First-principles data

Migration of the Ag interstitial in HfB2 (P6/mmm, #191) was studied in PBEsol on r²SCAN geometries (remark: not checked against measurements), where its energy of the true interstitial relative to the lowest-energy configuration, in which it occupies a host site equals 3.64 eV.
Within RPBE on r²SCAN geometries, Ir migration by the interstitial mechanism in Pd2Si (P-62m) (remark: not checked against measurements) is found to have an energy of the true interstitial relative to the lowest-energy configuration, in which it occupies a host site of 0.28 eV.